Calculated properties

We ran rev-vdW-DF2 on TiMn₂Se₆ (No. 164) (under 2 GPa) and found that its near-Fermi-level density of states (DOS, window half-width ≈ 0.2 eV) is 0.506 states/eV per atom, its spin polarisation of the electronic states near the Fermi level is -31.03 % and its maximum local spin moment is 2.725 μB.

When a sheet of Ti₂MoS₆ is calculated with DFT (PBEsol), the near-Fermi-level density of states (DOS, window half-width ≈ 0.2 eV) is 0.736 states/eV per atom.

When Zr₃Ir₂RhGa₃ (No. 189) is calculated with DFT (PBEsol), the near-Fermi-level density of states (DOS, window half-width ≈ 0.2 eV) is 0.526 states/eV per atom.

When TaAu2 (P6/mmm) is calculated with hybrid DFT (HSE06), the near-Fermi-level density of states (DOS, window half-width ≈ 0.2 eV) is 0.215 states/eV per atom and the average Fermi velocity is 8.501 10⁵ m/s.